Formula  System  Method  Remark  Momentum transfer cross-section σmt at a collision energy of 100 eV [Å²]  Momentum transfer cross-section σmt at a collision energy of 300 eV [Å²]  Momentum transfer cross-section σmt at a collision energy of 1000 eV [Å²]  Momentum transfer cross-section σmt at a collision energy of 3000 eV [Å²]
an isolated pair of neutral Ni and Sb atoms  lowest electronic state found, classical scattering by the repulsive part of the potential, by centre-of-mass energy  scalar-relativistic PBE0  not checked against measurements  4.32  2.79  1.51  0.805